Computed values

4H-SiC (space group P63mc), B on C's site next to Ge on Si's site, in its lowest form at each charge
functional: DD-r2SCAN
remark: not checked against measurements
lowest principal value of the elastic dipole (positive if it expands the crystal) (charge -1, Fermi level at the valence band top): 10.1 eV
middle principal value of the elastic dipole (positive if it expands the crystal) (charge -1, Fermi level at the valence band top): 10.6 eV
highest principal value of the elastic dipole (positive if it expands the crystal) (charge -1, Fermi level at the valence band top): 14.7 eV

gallium nitride (GaN), iron dopant on a gallium site paired with hydrogen at an interstitial site, most stable geometry for each charge state
functional: DD-r2SCAN
remark: not checked against measurements
lowest principal value of the elastic dipole (positive if it expands the crystal) (charge 0): 7.9 eV
middle principal value of the elastic dipole (positive if it expands the crystal) (charge 0): 8.5 eV
highest principal value of the elastic dipole (positive if it expands the crystal) (charge 0): 13.3 eV

low quartz (silica), gallium dopant on a silicon site paired with a nitrogen dopant on an oxygen site, most stable geometry for each charge state
functional: DFT-r2SCAN
remark: the supercell may bias an open shell's anisotropy; not checked against measurements
lowest principal value of the elastic dipole (positive if it expands the crystal) (charge -1, Fermi level at the valence band top): 1.0 eV
middle principal value of the elastic dipole (positive if it expands the crystal) (charge -1, Fermi level at the valence band top): 1.6 eV
highest principal value of the elastic dipole (positive if it expands the crystal) (charge -1, Fermi level at the valence band top): 5.8 eV

wurtzite AlN (space group P63mc), C on N's site next to C on N's site, in its lowest form at each charge
functional: DFT-r2SCAN
remark: not checked against measurements
lowest principal value of the elastic dipole (positive if it expands the crystal) (charge 0): -5.4 eV
middle principal value of the elastic dipole (positive if it expands the crystal) (charge 0): 13.7 eV
highest principal value of the elastic dipole (positive if it expands the crystal) (charge 0): 17.4 eV

alpha-alumina (space group R-3c), chlorine dopant on an oxygen site paired with a germanium dopant on an aluminum site, most stable geometry for each charge state
functional: DFT-r2SCAN
remark: the supercell may bias an open shell's anisotropy; not checked against measurements
lowest principal value of the elastic dipole (positive if it expands the crystal) (charge -1, Fermi level at the valence band top): 26.2 eV
middle principal value of the elastic dipole (positive if it expands the crystal) (charge -1, Fermi level at the valence band top): 44.7 eV
highest principal value of the elastic dipole (positive if it expands the crystal) (charge -1, Fermi level at the valence band top): 52.0 eV

argutite (germanium dioxide), nitrogen dopant on an oxygen site paired with a nitrogen dopant on an oxygen site, most stable geometry for each charge state
functional: DFT-HSE06
remark: the supercell may bias an open shell's anisotropy; not checked against measurements
lowest principal value of the elastic dipole (positive if it expands the crystal) (charge 0): 4.9 eV
middle principal value of the elastic dipole (positive if it expands the crystal) (charge 0): 7.3 eV
highest principal value of the elastic dipole (positive if it expands the crystal) (charge 0): 8.7 eV

bixbyite In2O3 (space group Ia-3), N on O's site next to Si on In's site, in its lowest form at each charge
functional: DFT-HSE06
remark: the supercell may bias an open shell's anisotropy; not checked against measurements
lowest principal value of the elastic dipole (positive if it expands the crystal) (charge +3, Fermi level at the valence band top): -6.3 eV
middle principal value of the elastic dipole (positive if it expands the crystal) (charge +3, Fermi level at the valence band top): -0.1 eV
highest principal value of the elastic dipole (positive if it expands the crystal) (charge +3, Fermi level at the valence band top): 7.3 eV

monoclinic HfO2 (space group P21/c), Al on Hf's site next to interstitial Cu, in its lowest form at each charge
functional: DD-r2SCAN
remark: not checked against measurements
lowest principal value of the elastic dipole (positive if it expands the crystal) (charge +2, Fermi level at the valence band top): -6.8 eV
middle principal value of the elastic dipole (positive if it expands the crystal) (charge +2, Fermi level at the valence band top): 1.7 eV
highest principal value of the elastic dipole (positive if it expands the crystal) (charge +2, Fermi level at the valence band top): 5.3 eV

zircon (ZrSiO4), gallium at an interstitial site, in the energetically most favorable arrangement on its migration route
functional: DFT-HSE06
remark: not checked against measurements
lowest principal value of the elastic dipole (positive if it expands the crystal) (charge +3, Fermi level at the valence band top): 11.5 eV
middle principal value of the elastic dipole (positive if it expands the crystal) (charge +3, Fermi level at the valence band top): 13.1 eV
highest principal value of the elastic dipole (positive if it expands the crystal) (charge +3, Fermi level at the valence band top): 21.8 eV

ordered Hf0.5Zr0.5O2 (space group Pc), magnesium dopant on a hafnium site paired with a scandium dopant on a hafnium site, alloy with ordered site occupancies, energetically preferred defect structure taken separately for each charge
functional: DFT-HSE06
remark: not checked against measurements
lowest principal value of the elastic dipole (positive if it expands the crystal) (charge -1, Fermi level at the valence band top): -3.6 eV
middle principal value of the elastic dipole (positive if it expands the crystal) (charge -1, Fermi level at the valence band top): 6.8 eV
highest principal value of the elastic dipole (positive if it expands the crystal) (charge -1, Fermi level at the valence band top): 11.0 eV

diamond cubic Si (space group Fd-3m), Sb on Si's site next to a vacancy of Si, in its lowest form at each charge
functional: DFT-HSE06
remark: the spin is unsure
lowest principal value of the elastic dipole (positive if it expands the crystal) (charge 0): -17.7 eV
middle principal value of the elastic dipole (positive if it expands the crystal) (charge 0): -1.2 eV
highest principal value of the elastic dipole (positive if it expands the crystal) (charge 0): 3.1 eV

A-lanthanum oxide, hafnium dopant on a lanthanum site paired with an oxygen monovacancy, most stable geometry for each charge state
functional: DFT-HSE06
remark: not checked against measurements
lowest principal value of the elastic dipole (positive if it expands the crystal) (charge +3, Fermi level at the valence band top): -6.9 eV
middle principal value of the elastic dipole (positive if it expands the crystal) (charge +3, Fermi level at the valence band top): -6.7 eV
highest principal value of the elastic dipole (positive if it expands the crystal) (charge +3, Fermi level at the valence band top): 1.6 eV